With B2GP-PLYP-D3(BJ)//ωB97X-D3(BJ), we obtain for the gas-phase ion-pair formation e⁻ + AlMe(NH2)2 → AlMe(NH2)⁺ + NH2⁻ + e⁻ (remark: not checked against measurements) a thermochemical threshold energy at 0 K of 10.29 eV.
With PBE0-D3(BJ)//ωB97X-D3(BJ), we obtain for the gas-phase electron-impact dissociative ionization Si(SiH3)Cl3 + e⁻ → SiH3⁺ + SiCl3 + 2e⁻ (remark: not checked against measurements) a thermochemical threshold energy at 0 K of 11.42 eV.
With r²SCAN-D4//ωB97X-D3(BJ), we obtain for the dipolar dissociation (DD) channel e⁻ + SnF(NH2)2 → [NH2]⁻ + [SnF(NH2)]⁺ + e⁻ (gas phase) (remark: not checked against measurements) a thermochemical threshold energy at 0 K of 9.64 eV.
With B2GP-PLYP-D3(BJ)//ωB97X-D3(BJ), we obtain for the gas-phase ion-pair formation e⁻ + TeHF → TeF⁺ + H⁻ + e⁻ (remark: not checked against measurements) a thermochemical threshold energy at 0 K of 11.12 eV.
With CCSD(T)//ωB97X-D3(BJ), we obtain for dissociative ionization of gaseous SeH(SH) to SeH⁺ + SH + 2e⁻ by electron impact (remark: not checked against measurements) a thermochemical threshold energy at 0 K of 12.04 eV.
With PBE0-D3(BJ)//ωB97X-D3(BJ), we obtain for the gas-phase dissociative ionization e⁻ + In(SiH3)2 → In(SiH3) + SiH3⁺ + 2 e⁻ (remark: not checked against measurements) a thermochemical threshold energy at 0 K of 9.52 eV.
Calculations on the gas-phase dissociative electron attachment e⁻ + SiH2(OEt) → SiH(OEt)⁻ + H with B2GP-PLYP-D3(BJ)//ωB97X-D3(BJ) (remark: not checked against measurements) yield a thermochemical threshold energy at 0 K of 2.01 eV.
Calculations on F⁻ formation from gaseous RuFCl2 by electron-induced ion-pair dissociation, leaving RuCl2⁺ with B2GP-PLYP-D3(BJ)//ωB97X-D3(BJ) (remark: not checked against measurements; an electronic state is unsure) yield a thermochemical threshold energy at 0 K of 9.53 eV.
With PBE0-D3(BJ)//ωB97X-D3(BJ), we obtain for the gas-phase dissociative ionization e⁻ + iPrOH → CH3CH(CH2)OH + H⁺ + 2 e⁻ (parent molecule: isopropanol) a thermochemical threshold energy at 0 K of 17.82 eV.
With B2GP-PLYP-D3(BJ)//ωB97X-D3(BJ), we obtain for the dissociative (e, 2e) ionisation of an isolated Ir(allyl) molecule into allyl⁺ and atomic iridium (remark: not checked against measurements; includes a large, rough spin-orbit shift) a thermochemical threshold energy at 0 K of 11.33 eV.
Calculations on the gas-phase dissociative electron attachment e⁻ + MoCl(NH2) → MoCl + NH2⁻ with B2GP-PLYP-D3(BJ)//ωB97X-D3(BJ) (remark: not checked against measurements) yield a thermochemical threshold energy at 0 K of 2.78 eV.
With CCSD(T)//ωB97X-D3(BJ), we obtain for the gas-phase ion-pair formation e⁻ + FeOF → FeF⁺ + O⁻ + e⁻ (remark: not checked against measurements; some of this molecule's thresholds have a large triples correction; a ground state's spin is unsure) a thermochemical threshold energy at 0 K of 11.47 eV.
Calculations on Br⁻ formation from gaseous GaBrI by electron-induced ion-pair dissociation, leaving GaI⁺ with B2GP-PLYP-D3(BJ)//ωB97X-D3(BJ) (remark: not checked against measurements) yield a thermochemical threshold energy at 0 K of 7.46 eV.
Calculations on the gas-phase dissociative ionization e⁻ + SiH3(OPh) → SiH3⁺ + OPh + 2 e⁻ with B2GP-PLYP-D3(BJ)//ωB97X-D3(BJ) (remark: not checked against measurements; spin-contaminated) yield a thermochemical threshold energy at 0 K of 12.13 eV.
With CCSD(T)//ωB97X-D3(BJ), we obtain for the gas-phase dissociative ionization e⁻ + HCOOMe → CH2OCHO + H⁺ + 2 e⁻ (parent molecule: methyl formate) a thermochemical threshold energy at 0 K of 17.83 eV.
Calculations on the gas-phase DEA reaction e⁻ + OsBr → Os⁻ + Br with CCSD(T)//ωB97X-D3(BJ) (remark: not checked against measurements; includes a large, rough spin-orbit shift) yield a thermochemical threshold energy at 0 K of 1.92 eV.